First-principles data

Task: estimate the PBE0-D3(BJ) on r2SCAN+rVV10 geometries result for one N2 molecule in amorphous SiOₓ with x = 1.5 (modelled as Si44O66) (at one cell's bottleneck, in a ring of 7 Si and 7 O atoms, centred 2.27 Å from the nearest atom of the undisturbed glass, closest contact N to O 2.54 Å) (remark: not checked against measurements; the glass is a bond-switching model; a lower site may be missing; the top is approximate, as no saddle converged).
Answer: barrier to diffusion (highest point of the easiest path through the glass, relative to the lowest site) 1.30 eV

Task: estimate the DFT-r2SCAN result for CdTe (F-43m) (biaxial tension, εxx = εyy, σzz = 0, z ⊥ (111)).
Answer: strain energy (at 12% biaxial strain) 183.9 meV/atom and strain energy (at 14% biaxial strain) 239.0 meV/atom